PBEsol run on Zn2HgAsI3 (Pm), biaxial ε_∥ = +2.4%, (010) plane finished: energy relative to the unstrained cell = 3.945 meV/atom, mean in-plane stress, positive in tension = 0.755 GPa
WC run on tellurium (P3121), uniaxial strain ∥ [0001]: -0.5% finished: calculated smallest direct gap = 0.546 eV [lab value: unstrained Te (P3121): band gap = 0.34 eV (300 K)]
RS-DDH run on Sr3CaS4 (Cmmm) finished: calculated band gap = 4.0 eV
OFR2 run on iron platinum (Pmma) finished: calculated band gap = 0.0 eV [lab value: FePt (P4/mmm): band gap = 0 eV (metallic, no gap)]